First-principles data

Ag4BaCa [#191] / r²SCAN / states at the Fermi level 0.30 per eV per atom